AgZn2InTe4 (I-42m) / the study of doping limits (r2SCAN+rVV10, against HSE06's band edges) / E_CBM − E_pin for n-type doping: 0.56 eV / p-type doping limit above the VBM: 0.25 eV / higher of the two doping limits, each measured into the gap from its band edge: 0.56 eV
ScSbS3 (P21/m) / HSE06 / calculated min. direct gap: 1.72 eV
Co4Fe3 (I4/mmm), (110) face / r²SCAN / r2SCAN energy change on adsorption of H2 without dissociation: -0.13 eV
Mn2YGeC (Cmcm) / r²SCAN / max. atomic moment: 2.50 μB / magnetization: 0.00 T / absolute value of the spin polarization at EF: 0.00 % / magnetic energy difference ΔE = E_other − EFM (lowest-energy other order): -86 meV per magnetic atom